* Cs2O (cesium oxide) (Pa-3): DFT (PBE) E_form -0.89 eV/atom; vs expt.: Cs2O (anti-CdCl2 type, R-3m): formation enthalpy -346 kJ/mol
* Fe2IrTcO8 (P2): r2SCAN meta-GGA saturation magnetization 0.56 T, abs(P(E_F)) 74 %, FM stabilisation energy against the most favourable competing order 14 meV per magnetic atom
* Ga4RhNiSc (P4/mmm): r2SCAN meta-GGA energy above the convex hull of competing phases 22 meV atom⁻¹, density of states at the Fermi energy 0.25 per eV per atom
* Ir2Lu7Te2 (Imm2): r2SCAN meta-GGA atomic volume 25.0 Å³ per atom
* BiCuSe2 (R-3m): r2SCAN meta-GGA calculated band gap 0.10 eV
* Sn2Hf5Se12 (C2/m): r2SCAN+rVV10 calculated density 6.43 g/cm3, energy above the convex hull of competing phases 65 meV atom⁻¹, cohesive energy of the solid 5.09 eV/atom
* FeAuC3N3 (Cm): r2SCAN meta-GGA calculated density 3.48 g/cm3, energy above the convex hull of competing phases 391 meV atom⁻¹, cohesive energy of the solid 5.31 eV/atom
* Al2Ba3Ge3 (P-62m): r2SCAN meta-GGA net magnetization 0.00 μB/atom
* SnCaK2Te4 (I-42m): r2SCAN+rVV10 net magnetization 0.00 μB/atom
* Fe2VO4 (Imma), transition: Curie: r2SCAN+U fit to orders T_C^MFA (total-energy mapping) 520 K
* RbOH·2H2O (P4mm): r2SCAN meta-GGA atomic volume 9.8 Å³ per atom
* MnNbBr6 (P312), double counting: following, kelvin: 600: PBEsol+DMFT at 600 K, paramagnetic paramagnetic DFT+DMFT gap 0.0 eV, largest long-lived local moment along one axis in paramagnetic DMFT 4.8 Bohr magnetons, largest equal-time local moment ⟨m_z²⟩^(1/2) from dynamical mean-field theory (DMFT) 4.84 Bohr magnetons
* BiKO2 (C2/c): r2SCAN meta-GGA E_form -1.50 eV/atom
* Zr2IBr3 (P21/m): HSE06 hybrid DFT calculated smallest direct gap 0.89 eV
* Sn2Al2Ac (I4/mmm): r2SCAN meta-GGA net magnetization 0.00 μB/atom
* CrGd3O5Te (P4mm): r2SCAN+U largest site-resolved magnetic moment 6.93 Bohr magnetons, saturation magnetization 0.00 T, FM stabilisation energy against the most favourable competing order -18 meV per magnetic atom
* FeKCs2F6 (P4/mmm): r2SCAN+U atomic volume 18.8 Å³ per atom
* Fe4KRbO7 (P63mc): r2SCAN meta-GGA E_form -1.70 eV/atom
* Al6CrGeO14H3 (P1): r2SCAN+U net magnetization 0.00 μB/atom
* Na2La3O10B3 (Cm): HSE06 hybrid DFT calculated band gap 5.12 eV
* LaRuGe3 (I4mm): r2SCAN meta-GGA E_form -0.66 eV/atom
* ThLaTe2Cl3 (Cmcm): r2SCAN+rVV10 calculated density 6.30 g/cm3, cohesive energy of the solid 5.02 eV/atom
* NbCoRa2O6 (I4/mmm): r2SCAN+U E_form -2.65 eV/atom
* Cd13Sb10 (P-1): r2SCAN+rVV10 E_form -0.06 eV/atom